Simulation summary

formula & symmetry & case & method & remark & result \\
\hline
kesterite ZnCu2GeTe4 & - & germanium-site vanadium, 1 in 4 & r2SCAN+rVV10 & doubtful: the moment doesn't fit the electron count, so bands are partly filled on this k-mesh & net spin magnetization integrated over the cell 1.908 μB; max. atomic spin moment m_s 2.082 μB \\
orthorhombic TiAlScO5 & No. 36 & oxygen-site fluorine (FO) (site 4 of 5), 1 in 30 & r2SCAN+rVV10 & - & net spin magnetization integrated over the cell 1 μB; max. atomic spin moment m_s 0.612 μB \\
tetragonal Zn7MgO8 & No. 121 & neutral zinc-site vacancy (VZn) (site 2 of 3), 32-atom cell & DFT-r2SCAN & - & net spin magnetization integrated over the cell 2 μB; max. atomic spin moment m_s 0.403 μB \\
Ni3Sn-type InNi3 & - & indium-site arsenic (AsIn), 1 in 6 & DFT-PBEsol & doubtful & net spin magnetization integrated over the cell 0.489 μB \\
trigonal Pt3VS8 & No. 164 & platinum-site bismuth (Bi_Pt) (site 1 of 2), 1 in 9 & HSE06+D3(BJ) & doubtful & net spin magnetization integrated over the cell 4 μB \\
rhombohedral Cu3Fr3As2 & No. 166 & arsenic-site germanium (GeAs), 1 in 8 & DFT-PBEsol & doubtful: the moment doesn't fit the electron count, so bands are partly filled on this k-mesh & net spin magnetization integrated over the cell 0.750 μB; max. atomic spin moment m_s 0.099 μB \\
trigonal HgCdTe2 & No. 156 & neutral cadmium-on-tellurium antisite (CdTe) (site 6 of 6), 36-atom cell & DFT-PBEsol & doubtful & net spin magnetization integrated over the cell 0.433 μB; max. atomic spin moment m_s 0.048 μB \\
tetragonal VLaO4 & No. 141 & vanadium-site gadolinium (Gd_V), 1 in 6 & DFT-r2SCAN & - & net spin magnetization integrated over the cell 5 μB; max. atomic spin moment m_s 6.577 μB \\
rhombohedral TiNiLa2O6 & No. 148 & neutral oxygen-site vacancy (VO), 30-atom cell & DFT-r2SCAN & not the ground state & net spin magnetization integrated over the cell 6 μB; max. atomic spin moment m_s 1.658 μB \\
tetragonal SnZnCu2Se4 & No. 121 & copper-site rhodium (RhCu), 1 in 8 & DFT-PBEsol & doubtful: the moment doesn't fit the electron count, so bands are partly filled on this k-mesh & net spin magnetization integrated over the cell 0.963 μB; max. atomic spin moment m_s 0.411 μB \\
GdVO4 & I41/amd & Si substituting for O, 1 in 24 & DFT-r2SCAN & - & net spin magnetization integrated over the cell 44 μB; max. atomic spin moment m_s 6.938 μB \\
monoclinic SnZnKCs & No. 11 & neutral tin-site vacancy (VSn), 32-atom cell & vdW-DF2 & - & net spin magnetization integrated over the cell 0.000 μB; max. atomic spin moment m_s 0.000 μB \\
orthorhombic Y2SrO4 & No. 63 & strontium-site sodium (NaSr), 25% Na & DFT-r2SCAN & - & net spin magnetization integrated over the cell 1 μB; max. atomic spin moment m_s 0.135 μB \\
tetragonal Al6GaYN8 & No. 111 & neutral aluminum-site vacancy (VAl) (site 1 of 3), 32-atom cell & DFT-r2SCAN & doubtful: the cell, or its vacuum, may be too small for this result & net spin magnetization integrated over the cell 1 μB; max. atomic spin moment m_s 0.391 μB \\
orthorhombic Al6P2As3Sb & No. 25 & neutral aluminum-site vacancy (VAl) (site 2 of 6), 24-atom cell & DFT-PBEsol & doubtful: the moment doesn't fit the electron count, so bands are partly filled on this k-mesh & net spin magnetization integrated over the cell 0.624 μB; max. atomic spin moment m_s 0.078 μB \\
Ba4Ta2O9 & P63/m & In substituting for Ta, 1 in 4 & DFT-r2SCAN & - & net spin magnetization integrated over the cell 2 μB; max. atomic spin moment m_s 0.583 μB \\